Computed values

formula	symmetry	system	theory	remark	result
MgPt₈	#139	-	r²SCAN	-	D_calc 19.23 g/cc; energy relative to competing phases 16 meV per atom; cohesive energy Ec 5.53 eV/atom; electronic DOS g(EF) 0.91 per eV per atom
Li₁₆O₇(O₂)	#139	-	HSE	-	V/N 8 Å^3/atom
Sc₂MoSi₂	#127	-	r²SCAN	-	formation energy -0.7 eV/atom
LuHf₂₃TaSi₇O₆₄	#8	-	a learned potential, on a structure that the potential relaxed and DFT didn't	-	mean atomic volume of the structure optimised with a machine-learned potential and not with DFT 10.54 Å^3/atom; MLIP formation energy (MLIP-relaxed structure, no DFT relaxation) -3.676 eV/atom; machine-learned force field energy above the hull of competing phases (MLFF-optimised geometry, not optimised by DFT) 73 meV per atom
NbV₃O₁₀	#115	-	HSE	-	calculated minimum vertical gap between the valence and conduction bands 2.61 eV; calculated Eg (with SOC) 2.61 eV
1T-GeS2	P-3m1	-	r2SCAN+rVV10	-	magnetic moment 0.0 μB/atom
ErNi₄Ir	#191	-	r²SCAN	-	formation energy -0.3 eV/atom
Ni₂RhGe₃	#65	-	r²SCAN	-	D_calc 8.24 g/cc; energy relative to competing phases 89 meV per atom; cohesive energy Ec 4.66 eV/atom; electronic DOS g(EF) 0.46 per eV per atom
LiYO₂	#62	-	r²SCAN	-	formation energy -3.2 eV/atom
La₈Ti₇IrNb₇WO₄₈	#1	-	r2SCANh	-	calculated electronic band gap 2.2 eV
RbK2NaMg6Sn2O12	Cmcm	(001) surface	r2SCAN+rVV10	-	electron affinity (semilocal DFT) -2.84 eV; semilocal ionization energy 1.28 eV
HgCdSeS	#160	(011̄8) surface plane	r2SCAN+rVV10	-	surface energy 0.4 J/m²
strontium selenite	#62	(210) surface plane	band alignment in G0W0 (on r2SCAN's bands)	the crystal distorts in a learned potential	ionisation energy of the most stable surface (G₀W₀) 7.89 eV; electron affinity χ of the lowest-energy surface from G_0W_0 1.00 eV
BaNiO₂	#62	-	the study of doping limits (r2SCAN, against HSE06's band edges)	-	p-type doping limit relative to the valence band maximum -1.06 eV; n-type pinning energy below the CBM 0.93 eV
La₃Co₄Si₂B₂Br	#123	-	r²SCAN	-	D_calc 6.53 g/cc; energy relative to competing phases 84 meV per atom; cohesive energy Ec 5.15 eV/atom; electronic DOS g(EF) 0.67 per eV per atom
KCuSc₂Se₄	#63	-	the study of doping limits (r2SCAN, against HSE06's band edges)	-	p-type doping limit relative to the valence band maximum -0.31 eV; n-type pinning energy below the CBM 0.60 eV